| formula | space group | functional | bulk modulus [GPa] |
|---|---|---|---|
| Hf₂CS | R3m | DFT (PBEsol) | 190 |
| Fe₃Ir | Pm3̄n | SevenNet-0 (machine-learned potential) | 234 |